Computed values

compound, system, method, remark, result
I4/mmm Sr3Ti2O7(001) covered by Fm-3m La(100), -, r2SCAN+rVV10 with HSE06 band edges, this method failed a lab check: a barrier's change between two metals on one substrate, Φ_Bn 0.06 eV; Φ_Bp 3.39 eV
HfPd/ZrO2, -, r2SCAN with HSE06 band edges, a learned potential made the glass; doubtful, Φ_Bp 4.13 eV
"C-doped CoSi2/Si(001) interface, 7-fold model (C on Si site)", 1.69×10¹⁴/cm², HSE06, another sort of site lies lower; an idealized interface; the same calculation in r2SCAN failed its lab check, "Schottky barrier height for electrons, φ_Bn 0.72 eV; Schottky barrier height for holes 0.43 eV"
I4_1/amd Mo2N(001) on top of I4/mmm Cs2HgO2(001), -, r2SCAN+rVV10, -, minimum interfacial distance 1.76 Å; interface dipole (ID) 0.88 eV